DFT results

* rhombohedral ordered Cd0.2Mg0.8S [R3m]: MACE-MPA-0 (machine-learned potential) formation energy -1.26 eV per atom
* orthorhombic Zn3SO2 [Cmc2_1]: DFT (PBEsol) formation energy -1.23 eV per atom
* WTeCrO9 [P3m1]: DFT (PBEsol) (remark: doubtful: it includes the strain energy of another functional's geometry) formation energy -1.22 eV per atom
* hexagonal SnC [P6_3/mmc]: PET-OMat-S+D3(BJ) (machine-learned potential) formation energy 1.31 eV per atom
* LuSc3O6 [R3]: DFT (PBEsol) (remark: doubtful: it includes the strain energy of another functional's geometry) formation energy -3.62 eV per atom
* Al2SeS [R3m]: DFT-LDA formation energy -0.81 eV per atom
* tetragonal ordered In0.5Ga0.5S [P4/mmm]: DFT (PBEsol) formation energy -0.43 eV per atom
* trigonal Mg2Hg4S3Te3 [P3m1]: DFT-LDA (remark: doubtful: it includes the strain energy of another functional's geometry) formation energy -0.53 eV per atom
* rhombohedral Au5Sb [R32]: PET-OMat-S (machine-learned potential) formation energy 0.01 eV per atom
* HfZr3N4 [P-3m1], P-3m1 order with 25% unlike pairs: DFT (PBE) formation energy -1.72 eV per atom
* hexagonal Mg2SbTe2 [P6_3/mmc]: optB88-vdW (remark: doubtful: it includes the strain energy of another functional's geometry) formation energy -0.32 eV per atom
* orthorhombic ordered Ti0.5Hf0.5S2 [Cmmm]: DFT (PBEsol) formation energy -1.34 eV per atom
* rhombohedral ordered AlP0.875As0.125 [R3]: MACE-MPA-0 (machine-learned potential) formation energy -0.44 eV per atom
* Co2CuAl2 [I4/mmm]: DFT (PBEsol) (remark: doubtful: it includes the strain energy of another functional's geometry) formation energy -0.22 eV per atom
* Cd3BiSbAs2 [P-6m2]: DFT (r2SCAN) formation energy 0.14 eV per atom
* orthorhombic HfSnO4 [Cmmm]: DFT (PBE) formation energy -2.59 eV per atom
* orthorhombic MgHgCu [Imma]: DFT (PBEsol) (remark: doubtful: it includes the strain energy of another functional's geometry) formation energy -0.09 eV per atom
* orthorhombic CaIrO3 [Cmcm]: DFT (r2SCAN) formation energy -1.90 eV per atom
* tetragonal Ca2MgNiO6 [P4/mmm]: DFT (PBEsol) formation energy -1.80 eV per atom
* HfZrS4 [P1]: PET-OMat-S+D3(BJ) (machine-learned potential) formation energy -1.69 eV per atom
* InSbAl2As4 [Pm]: DFT-LDA formation energy -0.14 eV per atom
* orthorhombic LuCrO3: AM05 (remark: not the ground state; doubtful: it includes the strain energy of another functional's geometry) formation energy -2.79 eV per atom
* Ta2NbW2C5 [C2/m]: PET-OMAD-S (machine-learned potential) formation energy -0.33 eV per atom
* cubic ordered InSb0.75P0.25 [P-43m]: DFT (PBEsol) formation energy -0.08 eV per atom